We ran r2SCAN+rVV10 on monoclinic KAmSiS4 (P21) and found that its spontaneous magnetization is 0.40 T.
We ran r²SCAN on FeCu4Zn5 (P4/mmm) and found that its spontaneous magnetization is 0.23 T and its degree of spin polarisation at the Fermi energy is -14 %.